Relaxed structures from a DFT study of a free-standing 1 nm diameter [100] nanowire of Co (Fm-3m); 26 atoms per repeat

They can include metastable forms, forms that only their symmetry keeps from distorting, and reference structures, such as a clean host or a free molecule. Many lattices were held, and may come from another functional.

A wire (26 Co atoms, net moment 45.7 μB), relaxed in PBEsol:
26
Lattice="3.4623 0 0 0 20.3 0 0 -10.15 17.5803" pbc="T F F"
Co 1.731 3.295 4.644
Co 1.731 5.688 4.645
Co 0 4.484 5.729
Co 0 2.11 5.826
Co 0 6.883 5.764
Co 1.731 0.928 7.011
Co 1.731 3.258 6.974
Co 1.731 5.717 6.966
Co 1.731 8.101 6.981
Co 0 6.899 8.147
Co 0 2.013 8.2
Co 0 4.472 8.187
Co 0 9.22 8.177
Co 1.731 0.93 9.403
Co 1.731 3.251 9.433
Co 1.731 5.678 9.393
Co 1.731 8.137 9.38
Co 0 2.049 10.599
Co 0 4.433 10.614
Co 0 6.892 10.607
Co 0 9.222 10.569
Co 1.731 3.267 11.816
Co 1.731 8.04 11.754
Co 1.731 5.666 11.852
Co 0 4.462 12.935
Co 0 6.855 12.936
